SnCd3Te4 (I-42m)
functional: DFT-r2SCAN
mass per unit volume: 5.289 g cm⁻³
mean nearest-neighbour distance: 2.879 Å
length of lattice vector a: 6.729 Å
length of lattice vector c: 13.40 Å
average of the 4 shortest interatomic distances from the Sn site: 3.090 Å

hexagonal Ba3B2Hf3O12 (#189)
functional: SevenNet-0 (machine-learned potential)
Voigt–Reuss–Hill shear modulus: 51.48 GPa
Hill-averaged Young's modulus: 136.9 GPa
single-crystal elastic constant C11: 227.2 GPa
single-crystal elastic constant C12: 87.95 GPa
single-crystal elastic constant C13: 84.23 GPa
single-crystal elastic constant C33: 241.1 GPa

ZrTe2 (P21/m)
functional: DFT-r2SCAN
average Te-site bond length (first coordination sphere): 3.001 Å

tetragonal BaRh2Sn2 (#139)
functional: SevenNet-l3i5 (machine-learned potential)
single-crystal elastic constant C44: 13.21 GPa
Poisson's ratio (Voigt–Reuss–Hill average): 0.391
polycrystalline longitudinal sound velocity: 3.014 km s⁻¹
S-wave velocity of the polycrystalline material: 1.277 km s⁻¹
Debye temperature derived from elastic moduli: 147.3 K

orthorhombic ordered Cd0.25Zn0.75Se0.75Te0.25 (#25)
functional: PET-OMAD-S (machine-learned potential)
lowest zone-center optical phonon frequency (negative if imaginary): 45.38 cm^-1

cubic ScRhFeCd (#216)
functional: HISS
calculated energy gap: 0.00 eV

zinc-blende Si0.5Ge0.5, +0.5% uniaxial strain along [110]
functional: rSCAN
cell volume per atom: 21.5 Å3/atom

trigonal BaSWO6 (#143)
functional: RS-DDH
calculated E_g^dir: 5.840 eV